DFT results

amorphous oxide of Ga and Zn in the atomic ratio 1:5, Zn atom (bonded to 4 O; 3.75 Å from the defect) at interstitial H (charge +1; as a hydroxyl; nearest metals Zn at 2.4 Å, Zn at 2.5 Å, Zn at 2.5 Å, Zn at 2.6 Å and Zn at 2.6 Å) by DFT-r2SCAN (remark: such values missed their lab check; a learned potential made the glass) -> quadrupole coupling C_Q of ⁶⁷Zn 19.9 MHz, field-gradient asymmetry η 0.84
amorphous oxide of Ga and Zn in the atomic ratio 1:2, Zn atom (bonded to 3 O at 1.84 to 1.99 Å), defect-free, quenched sample 6 by DFT-r2SCAN (remark: such values missed their lab check; a learned potential made the glass) -> quadrupole coupling C_Q of ⁶⁷Zn 45.1 MHz, field-gradient asymmetry η 0.56